{"formula": "TiSnGe2O8", "sg": "#44", "case": "on the lattice of HfSnGe2O8", "xc": "r2SCAN", "mean distance to the closest neighbouring atom [angstrom]": 1.930, "Ti-site bond length averaged over the 6 nearest neighbours [angstrom]": 1.994}
{"formula": "TiCu2", "sg": "P6/mmm", "case": "on the lattice of TiAg2", "xc": "r2SCAN", "mean distance to the closest neighbouring atom [angstrom]": 2.696, "Cu-site bond length averaged over the 11 nearest neighbours [angstrom]": 2.869}
{"formula": "MgHg3Te4", "sg": "Amm2", "case": "on the lattice of CdHg3Te4", "xc": "r2SCAN", "mean distance to the closest neighbouring atom [angstrom]": 2.835, "Mg-site bond length averaged over the 4 nearest neighbours [angstrom]": 2.818}
{"formula": "MgPb3Sn2Se6", "sg": "#156", "case": "+3.6% shear strain between [11-20] and [1-100]", "xc": "r2SCAN", "mean distance to the closest neighbouring atom [angstrom]": 2.941, "minimum first-shell distance around Mg [angstrom]": 2.764}
{"formula": "K3In2Br5", "sg": "I4/mmm", "case": "+3.38% shear strain between [110] and [001]", "xc": "HSE06", "mean distance to the closest neighbouring atom [angstrom]": 3.332, "minimum first-shell distance around K [angstrom]": 3.327, "maximum first-shell bond length around potassium [angstrom]": 3.345}
{"formula": "ZrIrNiSi2", "sg": "I-4m2", "case": "on the lattice of ZrCoNiSi2", "xc": "r2SCAN", "mean distance to the closest neighbouring atom [angstrom]": 2.370, "Ir-site bond length averaged over the 4 nearest neighbours [angstrom]": 2.284}
{"formula": "Al3N2As", "sg": "#156", "case": "on the lattice of Ga3N2As", "xc": "PBEsol", "mean distance to the closest neighbouring atom [angstrom]": 2.043, "average first-shell bond length around the Al site [angstrom]": 2.084}
{"formula": "Be5Ti", "sg": "#191", "case": "on the lattice of Be5Hf", "xc": "r2SCAN", "mean distance to the closest neighbouring atom [angstrom]": 2.232, "Ti-site bond length averaged over the 18 nearest neighbours [angstrom]": 2.762}